Simulation summary

DFT (r2SCAN) predicts that YPd2Ga2 (space group #139) has a shear modulus of 21.3 GPa, a Young's modulus of 60.0 GPa, a Poisson ratio of 0.41, a density of 8.05 g/cm³, a hydrostatic bulk modulus of 106 GPa and a universal anisotropy index of 3.9.
r²SCAN+rVV10 predicts that La2SnSe (space group #141) has a shear modulus of 33.4 GPa, a Young's modulus of 84.2 GPa, a Poisson ratio of 0.26, a density of 6.18 g/cm³, a hydrostatic bulk modulus of 58.9 GPa and a universal anisotropy index of 1.6.
DFT (r2SCAN) predicts that Sr4PdAu3 (space group Pmm2) has a shear modulus of 19.9 GPa, a Young's modulus of 51.6 GPa, a Poisson ratio of 0.30, a density of 7.51 g/cm³, a hydrostatic bulk modulus of 42.7 GPa and a universal anisotropy index of 0.21.
r²SCAN+U predicts that FeV2O6 (space group C2/m) has a shear modulus of 38.5 GPa, a Young's modulus of 93.7 GPa, a Poisson ratio of 0.22, a density of 4.13 g/cm³, a hydrostatic bulk modulus of 23.8 GPa and a universal anisotropy index of 6.4.
DFT (r2SCAN) gives Mn3Pd12Bi (space group #123) a shear modulus of 52.8 GPa, a Young's modulus of 142 GPa, a Poisson ratio of 0.35, a density of 11.1 g/cm³, a hydrostatic bulk modulus of 157 GPa and a universal anisotropy index of 0.79.
DFT (r2SCAN) predicts that Zr2V3Fe (space group #166) has a shear modulus of 47.8 GPa, a Young's modulus of 126 GPa, a Poisson ratio of 0.32, a density of 6.71 g/cm³, a hydrostatic bulk modulus of 116 GPa and a universal anisotropy index of 0.48.
r²SCAN+rVV10 gives Ba3In2As4 (space group #58) a shear modulus of 23.5 GPa, a Young's modulus of 58.9 GPa, a Poisson ratio of 0.25, a density of 5.39 g/cm³, a hydrostatic bulk modulus of 36.9 GPa and a universal anisotropy index of 1.1.
DFT (r2SCAN) predicts that Sc5Rh6Al (space group #71) has a shear modulus of 70.2 GPa, a Young's modulus of 184 GPa, a Poisson ratio of 0.31, a density of 7.54 g/cm³, a hydrostatic bulk modulus of 159 GPa and a universal anisotropy index of 0.07.
DFT (r2SCAN) predicts that ZrCrMn (space group Imma) has a shear modulus of 69.2 GPa, a Young's modulus of 163 GPa, a Poisson ratio of 0.18, a density of 6.63 g/cm³, a hydrostatic bulk modulus of 83.8 GPa and a universal anisotropy index of 0.31.
DFT (r2SCAN) gives Pd2Zn6Al (space group C2/m) a shear modulus of 35.3 GPa, a Young's modulus of 95.3 GPa, a Poisson ratio of 0.35, a density of 8.03 g/cm³, a hydrostatic bulk modulus of 106 GPa and a universal anisotropy index of 2.2.
DFT (r2SCAN) gives Zr3NbAl2 (space group #164) a shear modulus of 61.3 GPa, a Young's modulus of 157 GPa, a Poisson ratio of 0.28, a density of 5.92 g/cm³, a hydrostatic bulk modulus of 118 GPa and a universal anisotropy index of 0.24.
DFT (r2SCAN) predicts that AgAsSe2 (space group #166) has a shear modulus of 26.2 GPa, a Young's modulus of 70.1 GPa, a Poisson ratio of 0.34, a density of 6.59 g/cm³, a hydrostatic bulk modulus of 71.0 GPa and a universal anisotropy index of 0.90.
DFT (r2SCAN) gives Ta2MoIr (space group #225) a shear modulus of 122 GPa, a Young's modulus of 318 GPa, a Poisson ratio of 0.30, a density of 16.6 g/cm³, a hydrostatic bulk modulus of 271 GPa and a universal anisotropy index of 0.00.
r²SCAN+rVV10 gives BaPb2(CO3)2F2 (space group #166) a shear modulus of 27.6 GPa, a Young's modulus of 71.8 GPa, a Poisson ratio of 0.30, a density of 6.65 g/cm³, a hydrostatic bulk modulus of 54.6 GPa and a universal anisotropy index of 0.50.
DFT (r2SCAN) predicts that Rb2TcF6 (space group #164) has a shear modulus of 15.4 GPa, a Young's modulus of 39.3 GPa, a Poisson ratio of 0.28, a density of 4.31 g/cm³, a hydrostatic bulk modulus of 29.4 GPa and a universal anisotropy index of 0.20.
DFT (r2SCAN) predicts that Sc2AuZn (space group #123) has a shear modulus of 50.4 GPa, a Young's modulus of 129 GPa, a Poisson ratio of 0.28, a density of 7.76 g/cm³, a hydrostatic bulk modulus of 97.1 GPa and a universal anisotropy index of 0.67.
DFT (r2SCAN) predicts that SrZnIn2 (space group #63) has a shear modulus of 27.7 GPa, a Young's modulus of 68.8 GPa, a Poisson ratio of 0.24, a density of 5.99 g/cm³, a hydrostatic bulk modulus of 43.4 GPa and a universal anisotropy index of 0.35.
DFT (r2SCAN) predicts that Ba2GaTaO6 (space group #166) has a shear modulus of 69.6 GPa, a Young's modulus of 179 GPa, a Poisson ratio of 0.29, a density of 7.47 g/cm³, a hydrostatic bulk modulus of 140 GPa and a universal anisotropy index of 0.34.
DFT (r2SCAN) predicts that BaSr2F8 (space group #71) has a shear modulus of 26.0 GPa, a Young's modulus of 68.8 GPa, a Poisson ratio of 0.32, a density of 4.75 g/cm³, a hydrostatic bulk modulus of 64.1 GPa and a universal anisotropy index of 1.6.
r²SCAN+rVV10 gives In7Se10 (space group #155) a shear modulus of 13.4 GPa, a Young's modulus of 33.3 GPa, a Poisson ratio of 0.25, a density of 5.28 g/cm³, a hydrostatic bulk modulus of 21.3 GPa and a universal anisotropy index of 0.25.
DFT (r2SCAN) gives CaScNi4 (space group #216) a shear modulus of 47.1 GPa, a Young's modulus of 126 GPa, a Poisson ratio of 0.34, a density of 6.26 g/cm³, a hydrostatic bulk modulus of 127 GPa and a universal anisotropy index of 0.30.
DFT (r2SCAN) gives TiTa2Mn3 (space group #123) a shear modulus of 98.1 GPa, a Young's modulus of 256 GPa, a Poisson ratio of 0.31, a density of 11.5 g/cm³, a hydrostatic bulk modulus of 221 GPa and a universal anisotropy index of 0.77.
DFT (r2SCAN) predicts that Sr3Cu2FeO9 (space group #164) has a shear modulus of 76.6 GPa, a Young's modulus of 196 GPa, a Poisson ratio of 0.28, a density of 5.80 g/cm³, a hydrostatic bulk modulus of 148 GPa and a universal anisotropy index of 0.11.
DFT (r2SCAN) predicts that La2Pd3CuP4 (space group #115) has a shear modulus of 47.2 GPa, a Young's modulus of 126 GPa, a Poisson ratio of 0.33, a density of 7.33 g/cm³, a hydrostatic bulk modulus of 126 GPa and a universal anisotropy index of 0.18.